compound; system; functional; remark; integrated s spin density within the atom's PAW sphere [electrons]; p-projected spin density integrated over the atomic PAW sphere [electrons]; l = 2 spin population in the atom's PAW augmentation sphere [electrons]
amorphous InGaZnO4 of low density (5.53 g/cm³); "Zn atom (neighbours O at 1.89, 1.95, 2.07 and 2.30 Å; H at 1.79 Å; nearest metal Ga at 2.79 Å; 1.79 Å from the defect) at interstitial H (charge 0; as H on metal; nearest metals Zn at 1.8 Å, In at 2.4 Å, Zn at 2.5 Å, In at 2.9 Å and Ga at 3.2 Å)"; LAK on r2SCAN geometries; "a learned potential made the glass; this form is never the stable one in HSE06"; -0.017; 0.006; 0.066